Cs3Ca2Br4Cl3 (No. 71) by r2SCAN+rVV10 → average Bader volume of Cs 40.0 Å³, average Bader volume of Ca 12.9 Å³, average Bader volume of Br 43.0 Å³, average Bader volume of Cl 34.3 Å³
Sr2MgPt2Sn3 (No. 8) by r²SCAN → unscreened free-carrier plasma energy ħω_p 3.49 eV, lowest of the three principal unscreened plasma energies 2.91 eV, energy of the lowest plasmon mode 12.38 eV, absorptance averaged over the solar spectrum in the opaque limit 46 %, VLT (10 nm film) 30 %, width of the photon-energy range with hyperbolic dispersion 0.00 eV
Gd2MnN3 (No. 71) by r²SCAN → m*_DOS (electrons) 2.6 m_0, effective density of states in the conduction band at 300 K 1.1e+20 cm^-3, CB1–CB2 separation within the CBM spin channel 1.10 eV, effective mass (holes) 1.0 m_0, hole density-of-states effective mass 1.2 m_0, valence-band effective DOS at 300 K 3.1e+19 cm^-3
TaW5Mo2 (Pbam) by r²SCAN → average volume per atom 16.1 A^3/atom
YAuSi (No. 187) by r²SCAN → width of the photon-energy range with hyperbolic dispersion 0.00 eV, average interband dielectric loss factor ε″ over the 800–2500 nm band 20
SrPbBr4 (No. 12) by HSE → computed bandgap 3.92 eV
LiAcPt2In (No. 119) by r²SCAN → volume-normalized absorption cross section of a small nanosphere in water (400–700 nm) 22 μm²/μm³, volume-normalized absorption cross section of a small nanosphere in water (700–1350 nm) 4.9 μm²/μm³
Pb4Ti3TeO13 (No. 160) by r²SCAN → m*_DOS (electrons) 0.35 m_0, effective density of states in the conduction band at 300 K 5.1e+18 cm^-3, ΔE to next CB 1.23 eV, effective mass (holes) 1.6 m_0, hole density-of-states effective mass 4.6 m_0, valence-band effective DOS at 300 K 2.5e+20 cm^-3
Na2PtTeO6 (No. 163) by r²SCAN → E_form -1.33 eV per atom
C18H9Cl2F3N4O (No. 4) by r2SCAN+rVV10 → occupation n_2p per C atom 2.6, centroid of the occupied C 2p PDOS (E_VBM = 0) -5.23 eV, occupation n_1s per H atom 0.7, centroid of the occupied H 1s PDOS (E_VBM = 0) -6.14 eV, occupation n_2p per O atom 4.6, centroid of the occupied O 2p PDOS (E_VBM = 0) -4.81 eV
C15H19NO4S (P21) by r2SCAN+rVV10 shifted to the HSE06 gap → index of refraction at 589 nm along a principal axis tilted 25° from a 1.64, RI at 589 nm (along b) 1.73, index of refraction at 589 nm for light polarized 36° from the c-axis 1.77
CaAg2As2 (No. 139) by r²SCAN → Vzz at the As nucleus 19.8 ×10²¹ V/m², EFG asymmetry parameter η at the As site 0.00, modulus of the arsenic nuclear quadrupole coupling e²Qq/h 149 MHz, highest zero-field quadrupole resonance frequency of the As nuclei 74.5 MHz
AgAu5Zn3 (No. 193) by r²SCAN → occupation n_4d per Ag atom 9.9, silver 4d band centre (filled states only, Fermi level at zero) -4.91 eV, occupation n_5d per Au atom 9.8, gold 5d band centre (filled states only, Fermi level at zero) -4.79 eV, occupation n_3d per Zn atom 10, zinc 3d band centre (filled states only, Fermi level at zero) -7.73 eV
CsCeS2 (No. 166) by r2SCAN+rVV10 → mean Bader charge on cesium atoms 0.79 e, mean Bader charge on cerium atoms 1.89 e, mean Bader charge on sulfur atoms -1.34 e
C8H18Cl2Cu2S2 (No. 14) by r2SCAN+rVV10 → C46 6.3 GPa
Ca2HfSe4 (No. 55) by r2SCAN+rVV10 → modulus of the hafnium nuclear quadrupole coupling e²Qq/h 1149 MHz, highest zero-field quadrupole resonance frequency of the Hf nuclei 246 MHz
Ni2P3O10 (No. 11) by r2SCAN+U → C11 161 GPa, C12 62.0 GPa, C13 61.9 GPa, C22 176 GPa, C23 50.8 GPa, C33 260 GPa
C10H12Br10S8 (No. 2) by r2SCAN+rVV10 → bulk-to-shear modulus ratio 2.18, compressional wave velocity 2.63 km s⁻¹, speed of sound (transverse waves) 1.40 km s⁻¹, average sound speed v_avg 1.57 km s⁻¹, ΘD 178 K, minimum phonon thermal conductivity 0.44 W/(m K)
KAl(CO3)2 (No. 148) by r²SCAN → valence-band separation Ev1 − Ev2 0.00 eV
HfTi3N4 (Pm-3m) by HSE → computed bandgap 0.00 eV
Ba2Sr8Ni (No. 2) by r²SCAN → theoretical density 2.93 g/cm^3
Sc4SnS2 (No. 63) by r²SCAN → occupation n_3d per Sc atom 2.0, scandium 3d band centre (filled states only, Fermi level at zero) -2.30 eV, occupation n_5s per Sn atom 1.5, tin 5s band centre (filled states only, Fermi level at zero) -7.76 eV, occupation n_5p per Sn atom 3.3, tin 5p band centre (filled states only, Fermi level at zero) -2.36 eV
Ti7P2S2 (No. 44) by r²SCAN → 3d-projected local density of states at the Fermi level per eV per titanium atom 0.75, 3p-projected local density of states at the Fermi level per eV per phosphorus atom 0.063, 3p-projected local density of states at the Fermi level per eV per sulfur atom 0.035
Cs3LiU2Se6 (No. 12) by r2SCAN+rVV10 → occupation n_5p per Cs atom 6.0, cesium 5p band centre (filled states only, Fermi level at zero) -9.54 eV, occupation n_6d per U atom 2.4, occupation n_5f per U atom 2.9, uranium 5f band centre (filled states only, Fermi level at zero) -1.03 eV, occupation n_4p per Se atom 4.7